- TiPtSe4 [C2/m], sheet, 3 layers: HSE06+D3 cleavage energy 0.32 J/m2
- CdAt2 [R-3m], sheet, 1 layer: LDA cleavage energy 0.13 J/m2
- TeSe2 [C2], sheet, 1 layer: HSE06+D3 cleavage energy 0.22 J/m2
- CoTeS [P3m1], freestanding sheet, 1 layer: rVV10 cleavage energy 0.66 J/m2
- NbW2MoS8 [Pm], sheet, 2 layers: rVV10 cleavage energy 0.52 J/m2
- WMoS2Te2 [Pm], freestanding sheet, 1 layer: rVV10 cleavage energy 0.29 J/m2
- Cu2Sb2Se5 [C2/m], freestanding sheet, 2 layers: rVV10 cleavage energy 0.43 J/m2
- In3GaSe3S [Pm], freestanding sheet, 2 layers: r2SCAN+D4 cleavage energy 0.23 J/m2